Calculated properties

lone Pt atom adsorbed on Cu(110) with both in-plane lattice constants expanded by 3%
functional: transition-state theory on RPBE with r2SCAN+rVV10's prefactor
remark: not checked against measurements; the adatom is metastable, as it's lower once it enters or rearranges the surface; the prefactor is assumed, and may be tenfold off
surface exchange rate per path for the adatom at 25 °C: 2.8e+06 s⁻¹
surface exchange rate per path for the adatom at 100 °C: 4.1e+07 s⁻¹
surface exchange rate per path for the adatom at 250 °C: 8.7e+08 s⁻¹
surface exchange rate per path for the adatom at 400 °C: 4.7e+09 s⁻¹

single Zr adatom on the Pt(100) surface
functional: transition-state theory on r2SCAN+rVV10
remark: this method missed its lab check on barriers; the prefactor is assumed, and may be tenfold off
surface exchange rate per path for the adatom at 25 °C: 150 s⁻¹
surface exchange rate per path for the adatom at 100 °C: 18000 s⁻¹
surface exchange rate per path for the adatom at 250 °C: 4.1e+06 s⁻¹
surface exchange rate per path for the adatom at 400 °C: 8.3e+07 s⁻¹

a single Mo adatom on Ta(110) with Mn in a quarter of its top layer
functional: transition-state theory on r2SCAN+rVV10 with PBEsol's prefactor
remark: not checked against measurements; the clean slab's structure differs between functionals; the added element's arrangement is assumed; the prefactor is assumed, and may be tenfold off
surface exchange rate per path for the adatom at 25 °C: 0.070 s⁻¹
surface exchange rate per path for the adatom at 100 °C: 41 s⁻¹
surface exchange rate per path for the adatom at 250 °C: 58000 s⁻¹
surface exchange rate per path for the adatom at 400 °C: 3.2e+06 s⁻¹

lone Ir adatom on 1.5% biaxially compressed Al(111)
functional: transition-state theory on PBEsol
remark: not checked against measurements; the prefactor is assumed, and may be tenfold off
surface exchange rate per path for the adatom at 25 °C: 2800 s⁻¹
surface exchange rate per path for the adatom at 100 °C: 260000 s⁻¹
surface exchange rate per path for the adatom at 250 °C: 5.1e+07 s⁻¹
surface exchange rate per path for the adatom at 400 °C: 1e+09 s⁻¹

single In adatom on the W(100) surface
functional: transition-state theory on RPBE with r2SCAN+rVV10's prefactor
remark: the same calculation in r2SCAN+rVV10 missed its lab check on barriers; the prefactor is assumed, and may be tenfold off
surface exchange rate per path for the adatom at 25 °C: 1.6e-13 s⁻¹
surface exchange rate per path for the adatom at 100 °C: 2e-08 s⁻¹
surface exchange rate per path for the adatom at 250 °C: 0.013 s⁻¹
surface exchange rate per path for the adatom at 400 °C: 22 s⁻¹

isolated W adatom on Mo(110) with 25% Pt in the top layer
functional: transition-state theory on PBEsol with r2SCAN+rVV10's prefactor
remark: not checked against measurements; the added element's arrangement is assumed; the prefactor is assumed, and may be tenfold off
surface exchange rate per path for the adatom at 25 °C: 2e-07 s⁻¹
surface exchange rate per path for the adatom at 100 °C: 0.0013 s⁻¹
surface exchange rate per path for the adatom at 250 °C: 30 s⁻¹
surface exchange rate per path for the adatom at 400 °C: 7900 s⁻¹